{"compound": "rhombohedral In2Y2BN5", "space_group": "R-3m", "method": "PBEsol", "effective mass of electrons [mₑ]": 0.14}
{"compound": "orthorhombic Al4NP2As", "space_group": "Pmm2", "method": "PBEsol", "remark": "doubtful", "effective mass of electrons [mₑ]": 0.21}
{"compound": "In3Al2P2As3", "space_group": "Imm2", "method": "optB88-vdW", "effective mass of electrons [mₑ]": 0.04}
{"compound": "CsScTe2", "space_group": "Ama2", "method": "SOGGA", "effective mass of electrons [mₑ]": 1.77}